Simulation summary

Crystal; Space group; System; Method; Result
LaRu2SiAs; No. 107; -; PBEsol+DMFT; "largest persistent d-electron local moment in the paramagnet 0.041 Bohr magnetons; highest instantaneous on-site magnetic moment of the d electrons 1.449 Bohr magnetons; quasi-particle mass in units of the bare band mass 1.079"
Pt2Ni2CuRu3; No. 69; -1% biaxial strain in the (001) plane; PBEsol+DMFT; "largest persistent d-electron local moment in the paramagnet 0.358 Bohr magnetons; highest instantaneous on-site magnetic moment of the d electrons 1.598 Bohr magnetons; quasi-particle mass in units of the bare band mass 1.348"
PdSn2; No. 225; -1.5% uniaxial strain along [001]; PBEsol+DMFT; "largest persistent d-electron local moment in the paramagnet 0.020 Bohr magnetons; highest instantaneous on-site magnetic moment of the d electrons 0.711 Bohr magnetons; quasi-particle mass in units of the bare band mass 1.007"
Co3Al2Ga; No. 164; -; PBEsol+DMFT; "largest persistent d-electron local moment in the paramagnet 0.163 Bohr magnetons; highest instantaneous on-site magnetic moment of the d electrons 1.333 Bohr magnetons; quasi-particle mass in units of the bare band mass 1.421"
RuAgZnSn; No. 216; -; PBEsol+DMFT; "largest persistent d-electron local moment in the paramagnet 0.175 Bohr magnetons; highest instantaneous on-site magnetic moment of the d electrons 1.415 Bohr magnetons; quasi-particle mass in units of the bare band mass 1.191"
VMoSi3Ge; Cm; +1.5% biaxial strain in the (100) plane; PBEsol+DMFT; "largest persistent d-electron local moment in the paramagnet 0.228 Bohr magnetons; highest instantaneous on-site magnetic moment of the d electrons 1.849 Bohr magnetons; quasi-particle mass in units of the bare band mass 1.198"
NbW2Mo; No. 225; -; PBEsol+DMFT; "largest persistent d-electron local moment in the paramagnet 0.000 Bohr magnetons; highest instantaneous on-site magnetic moment of the d electrons 1.736 Bohr magnetons; quasi-particle mass in units of the bare band mass 1.039"
V2O3; No. 71; -; PBEsol+DMFT; "largest persistent d-electron local moment in the paramagnet 0.652 Bohr magnetons; highest instantaneous on-site magnetic moment of the d electrons 1.713 Bohr magnetons; quasi-particle mass in units of the bare band mass 2.001"
RhCuTe4; No. 10; -; PBEsol+DMFT; "largest persistent d-electron local moment in the paramagnet 0.023 Bohr magnetons; highest instantaneous on-site magnetic moment of the d electrons 1.144 Bohr magnetons; quasi-particle mass in units of the bare band mass 1.019"
Zr3VCN; No. 44; -; PBEsol+DMFT; "largest persistent d-electron local moment in the paramagnet 0.313 Bohr magnetons; highest instantaneous on-site magnetic moment of the d electrons 1.895 Bohr magnetons; quasi-particle mass in units of the bare band mass 1.222"
LiAg3TiSe3S; R3m; -; PBEsol+DMFT; "largest persistent d-electron local moment in the paramagnet 0.057 Bohr magnetons; highest instantaneous on-site magnetic moment of the d electrons 1.527 Bohr magnetons"
NbS2; No. 12; -; PBEsol+DMFT; "largest persistent d-electron local moment in the paramagnet 0.150 Bohr magnetons; highest instantaneous on-site magnetic moment of the d electrons 1.675 Bohr magnetons; quasi-particle mass in units of the bare band mass 1.113"
D022-Mn3Ga; I4/mmm; -; PBEsol+DMFT; "largest persistent d-electron local moment in the paramagnet 2.936 Bohr magnetons; highest instantaneous on-site magnetic moment of the d electrons 3.269 Bohr magnetons"
Fe5Ge; No. 65; -; PBEsol+DMFT; "largest persistent d-electron local moment in the paramagnet 2.246 Bohr magnetons; highest instantaneous on-site magnetic moment of the d electrons 2.569 Bohr magnetons"
Pt3Rh; No. 187; -; PBEsol+DMFT; "largest persistent d-electron local moment in the paramagnet 0.284 Bohr magnetons; highest instantaneous on-site magnetic moment of the d electrons 1.323 Bohr magnetons; quasi-particle mass in units of the bare band mass 1.118"
MoZn7; No. 225; -; PBEsol+DMFT; "largest persistent d-electron local moment in the paramagnet 0.189 Bohr magnetons; highest instantaneous on-site magnetic moment of the d electrons 1.737 Bohr magnetons; quasi-particle mass in units of the bare band mass 1.111"